First-principles data

formula; space group; case; method; remark; extrinsic diffusion activation energy (fixed vacancy concentration) [eV]
HfN; Fm-3m; Au migration by the vacancy mechanism, on N's site, paired with a vacancy of N; optB86b-vdW on r2SCAN geometries; the same calculation in r2SCAN missed its lab check; 3.26
tetragonal N1 Ti2; P4₂/mnm; silicon diffusion by exchange with a vacancy, substituting for Ti, as a complex with a vacant Ti site; DFT-r2SCAN; this method missed its lab check; 1.73
CuAl2; I4/mcm; Ni migration by the vacancy mechanism, on Al's site, paired with a vacancy of Al; optB86b-vdW on r2SCAN geometries; the same calculation in r2SCAN missed its lab check; 0.62
TiAl3; I4/mmm; Zn migration by the vacancy mechanism, on Al's site, paired with a vacancy of Al; RPBE on r2SCAN geometries; "the same calculation in r2SCAN missed its lab check; an upper bound"; 0.81